crystal & system & theory & remark & result \\
\hline
hcp Ru(0001) dosed at random with O to 4.0 atoms/nm² and then annealed & averaged over 2 independent structures, in-plane cell area 101 Å² & PBEsol + Boltzmann transport & the same calculation in r2SCAN missed its lab check; the samples are probably one ordered structure & diffusivity of surface scattering, 1 - p (0 if perfectly specular) 0.688; excess resistivity × film thickness per surface, thick-film limit 4.95 μΩ cm nm \\
fcc Cu(110) with 12.9 nm⁻² of O, randomly deposited and then annealed & averaged over 2 independent structures, in-plane cell area 108 Å² & PBEsol + Boltzmann transport & the same calculation in r2SCAN missed its lab check; some of the deposited atoms didn't stay; a lower electronic state was found but not used & diffusivity of surface scattering, 1 - p (0 if perfectly specular) 0.582; Δρ·d per surface, thick-film limit, averaged over current directions 7.63 μΩ cm nm; (ρ_film − ρ0)·t/2 for a thick film with two identical surfaces, j ∥ [1-10] 7.35 μΩ cm nm; (ρ_film − ρ0)·t/2 for a thick film with two identical surfaces, j ∥ [001] 7.91 μΩ cm nm \\
fcc Rh(111) with 8.0 C atoms per nm², deposited at random and annealed & mean of 2 samples, 100 Å² surface cell & PBEsol + Boltzmann transport & the same calculation in r2SCAN missed its lab check & diffusivity of surface scattering, 1 - p (0 if perfectly specular) 0.880; excess resistivity × film thickness per surface, thick-film limit 4.59 μΩ cm nm \\
bcc Mo(211) roughened by a half-monolayer strip of its own atoms between two straight steps & step-step distance approx. 13.4 Å, in-plane cell area 73 Å² & PBEsol + Boltzmann transport & the same calculation in r2SCAN missed its lab check & diffusivity of surface scattering, 1 - p (0 if perfectly specular) 0.566; Δρ·d per surface, thick-film limit, averaged over current directions 6.30 μΩ cm nm; size-effect resistivity increase × thickness for one surface (thick film, J ∥ [1-1-1], J ∥ steps) 4.29 μΩ cm nm; product of film thickness and extra resistivity from each surface of a thick film, in the [01-1] direction across the step edges 8.34 μΩ cm nm \\
Al adatom on MnP-type NiSi(010), one per surface cell & surface cell area 114 Å² & r²SCAN + Boltzmann transport & this method missed its lab check on pure metals & diffusivity of surface scattering, 1 - p (0 if perfectly specular) 0.738; Δρ·d per surface, thick-film limit, averaged over current directions 16.00 μΩ cm nm; (ρ_film − ρ0)·t/2 for a thick film with two identical surfaces, j ∥ [100] 12.59 μΩ cm nm; (ρ_film − ρ0)·t/2 for a thick film with two identical surfaces, j ∥ [001] 19.41 μΩ cm nm; non-specular (diffuse) scattering cross section per defect 39.2 Å²; rise in ρd above the clean-surface value, normalised to one defect per nm² 8.51 μΩ cm nm \\
NiAl(110) in the CsCl structure with 4.3 × 10^14 O atoms/cm², deposited at random and then annealed & averaged over 2 independent structures, in-plane cell area 93 Å² & LAK + Boltzmann transport & the same calculation in r2SCAN missed its lab check on pure metals & diffusivity of surface scattering, 1 - p (0 if perfectly specular) 0.840; Δρ·d per surface, thick-film limit, averaged over current directions 11.69 μΩ cm nm; (ρ_film − ρ0)·t/2 for a thick film with two identical surfaces, j ∥ [001] 7.52 μΩ cm nm; (ρ_film − ρ0)·t/2 for a thick film with two identical surfaces, j ∥ [1-10] 15.88 μΩ cm nm \\